Simulation summary

Task: estimate the r²SCAN result for Hf₂CuAl₃ (Cm, no. 8).
Answer: maximum ρλ over the transport axes 30.9 ×10⁻¹⁶ Ω m²

Task: estimate the r2SCAN+rVV10 result for Ba₂IrAuN (P4/mmm, no. 123).
Answer: maximum ρλ over the transport axes 25.5 ×10⁻¹⁶ Ω m²

Task: estimate the r²SCAN result for La₄ZnGa₂ (R3̄m, no. 166).
Answer: maximum ρλ over the transport axes 23.6 ×10⁻¹⁶ Ω m²

Task: estimate the r²SCAN result for ordered Ba₀.₇₅Sr₀.₂₅In (P4/mmm, no. 123).
Answer: maximum ρλ over the transport axes 287 ×10⁻¹⁶ Ω m²

Task: estimate the r²SCAN result for Ni₃Ge₂S₂ (R3̄m, no. 166).
Answer: maximum ρλ over the transport axes 20.7 ×10⁻¹⁶ Ω m²

Task: estimate the r²SCAN result for V₃Rh₂Pt₃ (Immm, no. 71).
Answer: maximum ρλ over the transport axes 32.3 ×10⁻¹⁶ Ω m²

Q: What does r²SCAN give for Ba₂MgGa₄Sn₃ (P4̄m2, no. 115)?
A: The maximum ρλ over the transport axes is 193 ×10⁻¹⁶ Ω m².

Q: What does r2SCAN+rVV10 give for Ag3SiSe4 (I-42m)?
A: The maximum ρλ over the transport axes is 29.0 ×10⁻¹⁶ Ω m².

Q: What does r²SCAN give for Sc₄Co₃Al₁₆ (P4/mmm, no. 123)?
A: The maximum ρλ over the transport axes is 68.2 ×10⁻¹⁶ Ω m².

Task: estimate the r²SCAN result for SrAg4Al9 (I4/mcm).
Answer: maximum ρλ over the transport axes 19.9 ×10⁻¹⁶ Ω m²

Q: What does r²SCAN give for Zr₆GeP₂ (P6̄2m, no. 189)?
A: The maximum ρλ over the transport axes is 45.0 ×10⁻¹⁶ Ω m².

Q: What does r²SCAN give for La₃Mg₇Al₄ (C2/m, no. 12)?
A: The maximum ρλ over the transport axes is 51.0 ×10⁻¹⁶ Ω m².

Q: What does r²SCAN give for Mg₂Au₉Zn₃ (C222, no. 21)?
A: The maximum ρλ over the transport axes is 14.3 ×10⁻¹⁶ Ω m².

Task: estimate the r²SCAN result for Y₂CoGa (Amm2, no. 38).
Answer: maximum ρλ over the transport axes 29.6 ×10⁻¹⁶ Ω m² and spin polarization of the current 26 %

Task: estimate the r²SCAN result for Ca₂PdZn₅ (Cmcm, no. 63).
Answer: maximum ρλ over the transport axes 19.9 ×10⁻¹⁶ Ω m²

Q: What does r²SCAN give for Na₂CdSn (P6₃/mmc, no. 194)?
A: The maximum ρλ over the transport axes is 785 ×10⁻¹⁶ Ω m².

Task: estimate the r²SCAN result for Fe₄Ni₃Pt (Pmma, no. 51).
Answer: maximum ρλ over the transport axes 11.8 ×10⁻¹⁶ Ω m² and spin polarization of the current 59 %

Q: What does r²SCAN give for CoPd₄Au (Pmmm, no. 47)?
A: The maximum ρλ over the transport axes is 15.4 ×10⁻¹⁶ Ω m² and the spin polarization of the current is 32 %.

Q: What does r²SCAN give for Ba5In4 (C2/m)?
A: The maximum ρλ over the transport axes is 44.6 ×10⁻¹⁶ Ω m².

Task: estimate the r²SCAN result for CoIr₃ (P6₃/mmc, no. 194).
Answer: maximum ρλ over the transport axes 8.02 ×10⁻¹⁶ Ω m² and spin polarization of the current -20 %

Task: estimate the r²SCAN result for ordered Zr₀.₅Ti₀.₅Nb (P4mm, no. 99).
Answer: maximum ρλ over the transport axes 11.5 ×10⁻¹⁶ Ω m²

Q: What does r²SCAN give for PtAs (P3̄m1, no. 164)?
A: The maximum ρλ over the transport axes is 15.6 ×10⁻¹⁶ Ω m².

Q: What does r2SCAN+rVV10 give for Sr2MnInSe5 (Cmc21)?
A: The maximum ρλ over the transport axes is 109 ×10⁻¹⁶ Ω m² and the spin polarization of the current is 100 %.

Q: What does r²SCAN give for La₂YRhPd₂Sn₃ (Amm2, no. 38)?
A: The maximum ρλ over the transport axes is 39.7 ×10⁻¹⁶ Ω m².